First-principles data

- NiPtCuSn [Pmmm, No. 47]: r2SCAN meta-GGA worst-axis ρ0λ 15.8 ×10⁻¹⁶ Ω m²
- LaRuCuGa2 [P4/nmm, No. 129]: r2SCAN meta-GGA shortest Cu–Ga distance 2.49 Å, shortest Ru–Ga distance 2.49 Å, shortest La–Ru distance 3.12 Å